DFT results

We ran PBEsol on LiReO4 (lithium perrhenate) (#82) and found that its G_VRH is 5.51 GPa, its Hill-averaged Young's modulus is 14.60 GPa, its single-crystal elastic constant C11 is 22.69 GPa, its single-crystal elastic constant C12 is 5.87 GPa and its single-crystal elastic constant C13 is 12.28 GPa. When ReMo2Mn (F-43m) is calculated with MACE-MPA-0 (machine-learned potential) (remark: not the ground state), the G_VRH is 108.4 GPa, the Hill-averaged Young's modulus is 283.5 GPa, the single-crystal elastic constant C11 is 362.4 GPa, the single-crystal elastic constant C12 is 187.1 GPa, the single-crystal elastic constant C44 is 125.0 GPa and the Voigt-Reuss-Hill Poisson ratio ν_VRH is 0.307. When LiPdSiY (#216) is calculated with PET-OMat-S (machine-learned potential), the G_VRH is 36.79 GPa, the Hill-averaged Young's modulus is 97.85 GPa, the single-crystal elastic constant C11 is 136.3 GPa, the single-crystal elastic constant C12 is 75.62 GPa, the single-crystal elastic constant C44 is 41.83 GPa and the Voigt-Reuss-Hill Poisson ratio ν_VRH is 0.330. When CdIr7 (#225) is calculated with PET-MAD-S 1.6 (machine-learned potential), the G_VRH is 146.5 GPa, the Hill-averaged Young's modulus is 371.9 GPa, the single-crystal elastic constant C11 is 407.1 GPa, the single-crystal elastic constant C12 is 199.8 GPa, the single-crystal elastic constant C44 is 184.7 GPa and the Voigt-Reuss-Hill Poisson ratio ν_VRH is 0.270. We ran PET-MAD-S 1.6 (machine-learned potential) on Li5AgCu4 (Cmmm) and found that its G_VRH is 24.50 GPa, its Hill-averaged Young's modulus is 61.56 GPa, its largest normal-mode wavenumber at the simulation cell's Brillouin-zone center is 449.5 cm^-1, its Voigt-Reuss-Hill Poisson ratio ν_VRH is 0.256, its longitudinal wave velocity of the polycrystalline aggregate is 3.938 km/s and its transverse wave speed c_T in a polycrystalline solid is 2.254 km/s. When AsBiNbTa (#25) is calculated with PBEsol, the G_VRH is 69.06 GPa, the Hill-averaged Young's modulus is 179.4 GPa, the Voigt-Reuss-Hill Poisson ratio ν_VRH is 0.299, the longitudinal wave velocity of the polycrystalline aggregate is 4.531 km/s, the transverse wave speed c_T in a polycrystalline solid is 2.428 km/s and the Debye characteristic temperature from elastic data is 298.6 K. When Cd3HgTe6Zn2 (#156) is calculated with Stillinger-Weber (force field), the G_VRH is 19.16 GPa, the Hill-averaged Young's modulus is 50.57 GPa, the single-crystal elastic constant C11 is 78.41 GPa, the single-crystal elastic constant C12 is 35.10 GPa, the single-crystal elastic constant C13 is 30.30 GPa and the single-crystal elastic constant C33 is 72.37 GPa. When ordered Zr0.5Ti1.5FeAl3 (#160) is calculated with EAM (force field) (remark: doubtful: it relaxed to a cell whose proportions differ from the given one's by over 8%), the G_VRH is 37.48 GPa, the Hill-averaged Young's modulus is 100.6 GPa, the largest normal-mode wavenumber at the simulation cell's Brillouin-zone center is 442.0 cm^-1, the E_mix (ref. Zr2FeAl3 and Ti2FeAl3, both R-3m) is -10.97 meV atom⁻¹, the Voigt-Reuss-Hill Poisson ratio ν_VRH is 0.343 and the longitudinal wave velocity of the polycrystalline aggregate is 6.005 km/s. We ran MACE-MPA-0 (machine-learned potential) on Ni2Si2Ta (#139) and found that its G_VRH is 45.88 GPa, its Hill-averaged Young's modulus is 126.0 GPa, its single-crystal elastic constant C11 is 184.1 GPa, its single-crystal elastic constant C12 is 164.6 GPa, its single-crystal elastic constant C13 is 137.0 GPa and its single-crystal elastic constant C33 is 251.7 GPa. We ran PBEsol on ordered Hg0.25Zn0.75Se0.5Te0.5 (#156) and found that its G_VRH is 20.13 GPa, its Hill-averaged Young's modulus is 53.43 GPa, its single-crystal elastic constant C11 is 76.62 GPa, its single-crystal elastic constant C12 is 39.05 GPa, its single-crystal elastic constant C13 is 33.05 GPa and its single-crystal elastic constant C33 is 102.6 GPa. When cubic ruthenium ditelluride is calculated with PET-OMAD-S (machine-learned potential), the G_VRH is 72.71 GPa, the Hill-averaged Young's modulus is 179.7 GPa, the single-crystal elastic constant C11 is 231.6 GPa, the single-crystal elastic constant C12 is 54.02 GPa, the single-crystal elastic constant C44 is 63.59 GPa and the Voigt-Reuss-Hill Poisson ratio ν_VRH is 0.235. We ran SevenNet-0 (machine-learned potential) on MoNbSi4 (#123) and found that its G_VRH is 57.74 GPa, its Hill-averaged Young's modulus is 156.9 GPa, its single-crystal elastic constant C11 is 256.4 GPa, its single-crystal elastic constant C12 is 145.2 GPa, its single-crystal elastic constant C13 is 122.9 GPa and its single-crystal elastic constant C33 is 382.3 GPa. We ran MACE-MPA-0 (machine-learned potential) on MgN4Zr3 (#139) and found that its G_VRH is 134.1 GPa, its Hill-averaged Young's modulus is 331.4 GPa, its single-crystal elastic constant C11 is 400.4 GPa, its single-crystal elastic constant C12 is 120.4 GPa, its single-crystal elastic constant C13 is 114.4 GPa and its single-crystal elastic constant C33 is 380.1 GPa. When Ca2MgO3 (#164) is calculated with SevenNet-0 (machine-learned potential), the G_VRH is 67.90 GPa, the Hill-averaged Young's modulus is 170.8 GPa, the single-crystal elastic constant C11 is 202.8 GPa, the single-crystal elastic constant C12 is 78.76 GPa, the single-crystal elastic constant C13 is 65.95 GPa and the single-crystal elastic constant C33 is 233.1 GPa. When Li2BaCaP2 (P-3m1) is calculated with MACE-MPA-0 (machine-learned potential), the G_VRH is 29.62 GPa, the Hill-averaged Young's modulus is 73.66 GPa, the single-crystal elastic constant C11 is 96.77 GPa, the single-crystal elastic constant C12 is 25.63 GPa, the single-crystal elastic constant C13 is 33.29 GPa and the single-crystal elastic constant C33 is 60.34 GPa. We ran PET-OMat-S (machine-learned potential) on Ca2IrN2Rh (#47) and found that its G_VRH is 51.10 GPa, its Hill-averaged Young's modulus is 131.0 GPa, its Voigt-Reuss-Hill Poisson ratio ν_VRH is 0.282, its longitudinal wave velocity of the polycrystalline aggregate is 5.003 km/s, its transverse wave speed c_T in a polycrystalline solid is 2.757 km/s and its Debye characteristic temperature from elastic data is 358.6 K.